Calculated properties

## Li2CdSnS4 [Pmn21], S vacancy, site 2a at 0 0.68 0.63
r2SCAN with HSE06 band edges results
remark: further charges may be stable
photoluminescence linewidth at room temperature for recombination of a conduction-band electron with the defect in charge state +2: 0.58 eV

## Al₃O₃N [R3̄m, No. 166], N monovacancy
r2SCAN with HSE06 band edges results
remark: further charges may be stable
0–0 transition energy for electron capture starting from charge state +2: 4.13 eV
E_rel (e⁻ capture at q = +2): 1.47 eV
avg. phonon energy (e⁻ capture at q = +2): 72 meV
lower-bound estimate of the Huang–Rhys parameter S for electron trapping in charge state +2: 20.6
classical electron capture barrier for charge state +2: 1.20 eV
PL peak position for radiative electron capture by the +2 charge state: 2.66 eV